Calculated properties

When Mn2C (space group Pnnm) is calculated with r²SCAN, the density of electronic states g(E) within roughly 0.2 eV on either side of the Fermi level is 0.444 states/eV per atom, the DOS spin polarization near EF is -15.13 % and the largest on-site spin moment is 2.851 μB.
We ran WC on Ta3MoN2 (space group P3m1, #156) (+3% biaxial strain in the (0001) plane) and found that its density of electronic states g(E) within roughly 0.2 eV on either side of the Fermi level is 0.502 states/eV per atom.
When CeCoSi (space group P4/nmm, #129) (+1.5% uniaxial strain along [001], other dimensions held) is calculated with GGA-PBEsol (remark: doubtful), the density of electronic states g(E) within roughly 0.2 eV on either side of the Fermi level is 1.625 states/eV per atom.
When NbRu4Al3 (space group Cmmm, #65) (+1.6% biaxial strain in the (100) plane, other dimensions held) is calculated with HISS, the density of electronic states g(E) within roughly 0.2 eV on either side of the Fermi level is 0.221 states/eV per atom.
When Cr3Si-type Mo3Si (+3% biaxial strain in the (001) plane) is calculated with GGA-PBEsol, the density of electronic states g(E) within roughly 0.2 eV on either side of the Fermi level is 0.526 states/eV per atom, the E_strain is 41.33 meV/atom and the average in-plane normal stress (+ tensile, − compressive) is 14.68 GPa.
When CrRePt6 (space group P4/mmm) is calculated with rMS-RPBEl, the density of electronic states g(E) within roughly 0.2 eV on either side of the Fermi level is 0.854 states/eV per atom, the DOS spin polarization near EF is 24.39 % and the largest on-site spin moment is 3.393 μB.
We ran mTASK on Ag2TiN2 (space group P-3m1, #164) and found that its density of electronic states g(E) within roughly 0.2 eV on either side of the Fermi level is 0.208 states/eV per atom.
When AgSnSb (space group P3m1) (+1% biaxial strain in the (0001) plane, other dimensions held) is calculated with GGA-PBEsol, the density of electronic states g(E) within roughly 0.2 eV on either side of the Fermi level is 0.465 states/eV per atom, the avg. Fermi velocity vF is 9.490 10⁵ m/s, the E_strain is 1.914 meV/atom and the average in-plane normal stress (+ tensile, − compressive) is 1.252 GPa.
When SnGe3 (space group R3m, #160) (at 1 GPa) is calculated with optB88-vdW, the density of electronic states g(E) within roughly 0.2 eV on either side of the Fermi level is 0.051 states/eV per atom.
When HfSnPtTe6 (space group P3m1, #156) (at 4.5 GPa) is calculated with HSE06+D3(BJ), the density of electronic states g(E) within roughly 0.2 eV on either side of the Fermi level is 0.246 states/eV per atom.
We ran GGA-PBEsol on Ag4Cd5Al (space group P4/mmm) (remark: doubtful) and found that its density of electronic states g(E) within roughly 0.2 eV on either side of the Fermi level is 0.315 states/eV per atom.
When VO2 (space group Fm-3m, #225) is calculated with WC, the density of electronic states g(E) within roughly 0.2 eV on either side of the Fermi level is 0.682 states/eV per atom, the avg. Fermi velocity vF is 1.407 10⁵ m/s, the DOS spin polarization near EF is 100 % and the largest on-site spin moment is 1.003 μB.